DFT results

[r²SCAN with HSE06 band edges] AgAl3As2Se2 [P-4m2], As on Se's site, in the growth that favours it most (remark: further charges may be stable): ΔH_f (E_F = E_VBM + E_g/2) = 0.58 eV
[HSE] (001)-oriented Ag2Mo2O7 surface [P-1, #2], outermost layer Ag, subsurface O, from the bulk band edges: electron affinity = 3.7 eV
[HSE] (001)-oriented K2NiF4-type K2MnF4 surface, outermost layer F, subsurface K, from the bulk band edges: electron affinity = 0.1 eV
[DD-RSH-CAM] K2LiGaF6 [Fm-3m], Li on Ga's site: (-/2-) charge transition level above the VBM = 5.59 eV, (-/2-) charge transition level below the CBM = 7.86 eV